According to r²SCAN+rVV10, B2 HoRh(110) grown on cubic GeTe(110) (remark: this method failed a lab check: work of separation) has a work of separation of 2.14 J/m^2.

At the r²SCAN+rVV10 level, CuPd(110) on SiO2(0001) (quartz type) (remark: this method failed a lab check: a work of adhesion's change between two substrates) shows a work of separation of 0.39 J/m^2, a work of adhesion (lesser of the work of separation and twice the metal surface energy) of 0.39 J/m^2 and a wetting angle of 143 °.